DFT results

Calculations on a neutral P atom interacting with a neutral Hf atom in vacuum (energies in the center-of-mass system, collision at zero impact parameter, lowest state found) with scalar-relativistic CCSD(T) (remark: not checked against measurements; lacks spin-orbit coupling, which matters here; less sure, as one determinant describes the pair poorly) yield a r_min(E = 30 eV) of 1.313 Å.
Calculations on HF-modified hydroxylated α-cristobalite SiO2(101), starting from 4.9 single silanols per nm² and adsorbing 1.2 HF per nm² (1.63 nm² surface cell) with r2SCAN+rVV10 yield a modification-induced vacuum level shift, measured against the potential deep inside the slab of 0.31 eV.
With LAK on r2SCAN geometries, we obtain for a Zn atom (bonded to 5 O; 3.48 Å from the defect) at an O vacancy (charge 0; the missing O was bonded to 2 Ga and 1 Zn; nearest metals Ga at 2.3 Å, Zn at 2.7 Å, Ga at 3.1 Å, Ga at 3.2 Å and Zn at 3.5 Å) in am-InGaZnO4 (remark: such values missed their lab check; a learned potential made the glass; includes a lasting rearrangement of the glass) a ⁶⁷Zn C_Q of 11.2 MHz.
Calculations on a freestanding (010)-oriented HfO2 thin film 4 cation layers thick, cut from the ferroelectric orthorhombic Pca2_1 phase (c as the polar axis, unpassivated) with r2SCAN+rVV10 (remark: not checked against measurements; it may have no barrier to the lower form; only metastable) yield an average bond length d_avg of surface O coordinated to 2 metal atoms of 1.98 Å, a Bader partial charge averaged over surface oxygen atoms bridging 2 cations of -1.23 e, an average bond length d_avg of surface O coordinated to 4 metal atoms of 2.21 Å and a Bader partial charge averaged over surface oxygen atoms bridging 4 cations of -1.36 e.
With r2SCAN+rVV10, we obtain for the reaction SiH3(NiPr2) → SiH3* + NiPr2* (dissociative adsorption) on (2×2) oxygen-covered Ru(0001) surface at 1/4 monolayer coverage in hcp sites (1.01 nm² surface cell) a TS bond length of the Si–N bond that is cleaved of 2.56 Å and a lower limit of the transition-state imaginary frequency of 107 cm⁻¹.
Calculations on hydrolysis of Ga(OH)2(H2O)–PH2 (a cluster mimicking GaP) at the Ga–P bond promoted by NH3(aq) (explicit solvation by 3 extra waters, 1 molar etchant, hydrolytic mechanism) with LC-ωPBE-D3(BJ)/SMD//B3LYP-D4 (remark: this method missed its lab check; the metal has fewer neighbors than in many solids, so may react far more easily than its film; the metal may hold too few waters; ωB97M-V's barriers on metals are below measured ones) yield a maximum Gibbs energy rise from the reactants or any minimum to a later transition state at 25 °C of 66.5 kJ/mol and a log10 of the reaction rate per bond in 1/s from the Eyring equation at 25 °C with 1 M etchant of 1.1.
Calculations on the aqueous equilibrium [In(H2O)6]³⁺ + C3H3NS ⇌ [In(C3H3NS)(H2O)5]³⁺ + H2O (ligand, in any protonation state: thiazole) with ωB97M-V/SMD//B3LYP-D4 with 12 explicit outer waters (remark: this method missed its lab check; the method's mean absolute error on like measurements is 1.8 log units) yield a log stability constant (log₁₀ K) at 25 °C of 1.6 and a standard reaction Gibbs energy at 25 °C of -9.4 kJ/mol.
Calculations on the reaction Mo(CH3)Cp2Cl* + H* → MoCp2Cl* + CH4* on Mo(110) with rev-vdW-DF2 (remark: this method puts whole depositions too far uphill) yield a reaction energy with each species adsorbed separately of 0.42 eV.
With rev-vdW-DF2//r2SCAN+rVV10, we obtain for WCl5 on an a-Si3N4 slab with 4.3 NH2 and 4.3 NH per nm² (molecularly adsorbed at 0.86 per nm²) (remark: not checked against measurements; one small patch, and a learned potential made the glass; the surface is metastable, as it has a lower form; a bond of the surface opens) an energy of adsorption, negative when adsorption is favorable of -2.07 eV.
Calculations on Ba-substituted perovskite SrTiO3 (1 Ba on Sr sites per 4 formula units) ((001) film clamped to the lattice of SrRuO3, space group Pm, pseudocubic axes a ≤ b, single domain at 0 K and fixed strain) with r2SCAN+rVV10 with PBEsol's Born charges and ε∞ (remark: this method missed its lab check; for one orientation of the dopants; the cell is polar, so this may be a frozen ferroelectric's response; omits the quantum motion that keeps real SrTiO3 non-polar) yield a directionally averaged static relative permittivity ε_r of 790, a static relative permittivity along the film normal of 95.8, a total (electronic + ionic) dielectric constant along a of 1140, a zero-frequency dielectric constant for E ∥ b of 1140 and a static k value in the c direction of 95.7.
Calculations on a free-standing (001) film of 6 cation layers cut from β (C2/m) Ga2O3 (indexed on a 12.2 × 3.0 × 5.8 Å cell, 2×1 cell, with 1 × (O replaced by 2 Cl) on each face per 37 Å² cell) with r2SCAN+rVV10 (remark: not checked against measurements) yield an effective coordination number (ECoN) of cation layer 1, counted from the surface (average of the two surfaces) of 4.7, an effective coordination number (ECoN) of cation layer 2, counted from the surface (average of the two surfaces) of 4.9 and an effective coordination number (ECoN) of cation layer 3, counted from the surface (average of the two surfaces) of 4.9.
Calculations on a free-standing wurtzite (P6_3mc) GaN(11-20) slab with 5 cation layers (pristine surface) with one-shot HSE06 on r2SCAN+rVV10 orbitals and geometries (remark: not checked against measurements; the k-mesh can miss a band edge) yield an ionisation potential averaged over the two faces of 6.63 eV, a depth of the conduction band minimum below the vacuum level, averaged over both faces of 3.71 eV and a theoretical band-gap energy (counting any surface states) of 2.9 eV.
With r2SCAN + a Boltzmann size-effect model, we obtain for AuCu3-type YIn3 (monocrystalline with (110) top facet, current flow in the plane of that facet and normal to [001], zero surface specularity) (remark: not checked against measurements; its bulk resistivity comes from a calculation that missed its lab check) a thin-film resistivity at 295 K and 5 nm thickness of 23.2 μΩ·cm, a thin-film resistivity at 295 K and 10 nm thickness of 18.4 μΩ·cm and a thin-film resistivity at 295 K and 20 nm thickness of 15.8 μΩ·cm.
With r2SCAN+rVV10, we obtain for the reaction MoCp2H2 → MoH2(C5H5)* + C5H5* (MoCp2H2 = bis(cyclopentadienyl)dihydridomolybdenum) on pristine (100) surface of TiN (1.16 nm² supercell) (remark: crowded by its periodic images) a QTAIM charge of the reacting Ti atom at the transition state of 1.87 e, a QTAIM charge of the reacting N atom at the transition state of -1.75 e and a QTAIM charge of the reacting Mo atom at the transition state of 1.13 e.
With transition-state theory with Eckart tunneling on PBE0-D3(BJ)//ωB97X-D3(BJ), we obtain for the protolytic elimination of H2 from SiH2Cl2 + CH3OH to form SiHCl2OCH3 in the gas phase (remark: the same calculation in ωB97M-V missed its lab check on rates) a log10 k at 100 °C (high-pressure limit, k in cm³ molecule⁻¹ s⁻¹) of -28.3, a log10 k at 200 °C (high-pressure limit, k in cm³ molecule⁻¹ s⁻¹) of -25.5, a log10 k at 300 °C (high-pressure limit, k in cm³ molecule⁻¹ s⁻¹) of -23.5 and a log10 k at 400 °C (high-pressure limit, k in cm³ molecule⁻¹ s⁻¹) of -22.1.
Calculations on TiClBr⁻(g) → TiBr⁻(g) + Cl(g) with ωB97M-V//ωB97X-D3(BJ) (remark: not checked against measurements; a ground state's spin is unsure; the ion may have a lower form) yield an energy of dissociation at 0 K of 5.11 eV.